When trigonal Sn3Cu7Ag2 in P3m1 is calculated with GGA-PBEsol, the computed VBM–CBM gap is 0.0 eV.

We ran GGA-PBEsol on tetragonal AlBaS2F in P4/mmm and found that its cell volume per atom is 19 Å³ per atom.

When trigonal MoW2O9 in P-3m1 is calculated with MACE-MPA-0 (machine-learned potential), the lowest Γ-point phonon frequency excluding acoustic modes (imaginary reported as negative) is -146.0 cm^-1.

When Cu3Se2Te in P3m1 (+1% biaxial strain in the (0001) plane) is calculated with GGA-PBEsol (remark: doubtful), the (0001) out-of-plane strain is -0.601 %.